crystal	symmetry	method	remark	energy of mixing ΔE_mix (reference states: Ge3Sn3Si2 and C3Sn3Si2, both in space group Cm) [meV/atom]
GeC2Sn3Si2	P1, triclinic	mBEEF	doubtful: it includes the strain energy of another functional's geometry	35.08
Ge2CSn3Si2	Cm, monoclinic	HSE06 hybrid DFT	doubtful: it includes the strain energy of another functional's geometry	59.94